DFT results

* K<sub>3</sub>NpPu<sub>3</sub>S<sub>8</sub> (space group R-3m): r2SCAN+rVV10 electrons per atom (filled shells, K 3p) 6.0, band centre from the valence band top (filled shells, K 3p) -14.10 eV, electrons per atom (filled shells, Np 6d) 2.3, electrons per atom (filled shells, Np 5f) 3.9, band centre from the valence band top (filled shells, Np 5f) -1.41 eV, electrons per atom (filled shells, Pu 6d) 2.0
* Sn<sub>3</sub>ZnZr<sub>5</sub> (space group P6<sub>3</sub>/mcm), point defect V<sub>Sn</sub><sup>0</sup>, under tin-rich conditions: r²SCAN (remark: ends as Zn on Sn's site beside a vacancy of Zn) change of net moment 0.0 μB
* EuGe<sub>4</sub>In<sub>2</sub>Ir<sub>4</sub> (space group I-42m): r2SCAN+U Neel temperature 3.3 K, mean field temperature 5.2 K, Curie Weiss temperature -11 K, magnon bandwidth 0.45 meV, fastest magnon speed 0.24 km/s
* AlF<sub>3</sub> (space group P4/nmm), point defect Cl<sub>F</sub>, 8j position, fractional coordinates 0.12, 0.12, 0.09, at the defect's most favourable allowed chemical potentials: r2SCAN with HSE06 band edges formation energy with Fermi level at valence band top (charge 0) 0.23 eV
* IrRhW<sub>2</sub> (space group Pmm2), iridium-193 Mössbauer spectra: r²SCAN quadrupole splitting (Ir) -0.93 mm/s, field gradient Vzz (Ir) -6.00 ×10²¹ V/m², field gradient's asymmetry (Ir) 0.24
* Au<sub>2</sub>F<sub>8</sub>Sr (space group I422), gold-197 Mössbauer spectra: r²SCAN quadrupole splitting (Au) -2.40 mm/s, field gradient Vzz (Au) -22.7 ×10²¹ V/m², field gradient's asymmetry (Au) 0.03
* CdO<sub>4</sub>Se (space group Pmn2<sub>1</sub>): r²SCAN rms displacement along one axis at 0 K (Cd) 0.043 Å, rms displacement along one axis at 0 K (Se) 0.038 Å, rms displacement along one axis at 0 K (O) 0.065 Å
* BiLa<sub>3</sub>O<sub>3</sub> (space group C2/m): r²SCAN electron polaron mass 1.5 m_e
* ordered Ba<sub>0.5</sub>Sr<sub>1.5</sub>Ag (space group C2/m): r²SCAN resistivity times mean free path along worst axis 43.3 ×10⁻¹⁶ Ω m², spin polarisation of current 15 %
* IrZn<sub>2</sub> (space group Pnma): r²SCAN field gradient Vzz (Ir) -5.75 ×10²¹ V/m², field gradient's asymmetry (Ir) 0.86, quadrupole coupling size (Ir) 114 MHz, highest NQR line (Ir) 63.3 MHz
* BrIn<sub>5</sub>S<sub>5</sub> (space group Pmn2<sub>1</sub>): r2SCAN + SOC undoped conductivity over relaxation time (600 K) 1.4e-05 ×10¹⁸ per Ω m s
* IrPt3Ge4 (space group Pm), 193Ir Mössbauer spectrum: r²SCAN quadrupole splitting (Ir) -1.05 mm/s, field gradient Vzz (Ir) -6.09 ×10²¹ V/m², field gradient's asymmetry (Ir) 0.86
* O<sub>4</sub>TaTb (space group C2/c), point defect Ta<sub>i</sub>, at the chemical potential limit most favorable to the defect: r2SCAN with HSE06 band edges (remark: further charges may be stable) formation energy with Fermi level at valence band top (charge +1) 0.54 eV
* LiNp<sub>2</sub>S<sub>6</sub>Tl<sub>3</sub> (space group C2/m): r2SCAN+rVV10 energy of formation -1.31 eV per atom
* GaNbO<sub>4</sub> (space group C2/m), point defect Nb<sub>Ga</sub>: r2SCAN with HSE06 band edges (remark: further charges may be stable) transition level above valence band (+2/+1) 3.89 eV, transition level below conduction band (+2/+1) 1.23 eV, transition level above valence band (+1/0) 4.33 eV, transition level below conduction band (+1/0) 0.79 eV, transition level above valence band (0/-1) 4.74 eV, transition level below conduction band (0/-1) 0.38 eV
* Ag<sub>2</sub>Ba<sub>2</sub>CuF<sub>14</sub>Zn (space group C2/c): r2SCAN shifted to the HSE06 gap efficiency of an ideal solar cell 0.5 μm thick by direct absorption 10.5 %